* FeB-type TiSi, neutral vacancy on the Si sublattice (V$_{\mathrm{Si}}$), 32-atom host supercell: DFT-PBEsol N(E) within ~0.4 eV of E$_F$ 0.551 states/eV per atom
* ordered In$_{0.5}$Ga$_{0.25}$Al$_{0.25}$P [Pmm2]: DFT-PBE ρ$_{calc}$ 3.980 g/cm3, avg. NN distance r$_{NN}$ 2.444 angstrom, a-axis lattice constant 4.044 angstrom, cell parameter along the b axis 8.087 angstrom, c-axis lattice parameter 5.744 angstrom, average bond length from P to its 4 closest atoms 2.482 angstrom
* Nb$_2$RhGa [Pmmm]: DFT-PBEsol calculated energy band gap 0.00 eV
* ordered GeTe$_{0.75}$S$_{0.25}$ [Pm-3m]: RPBE bulk elastic modulus 47 GPa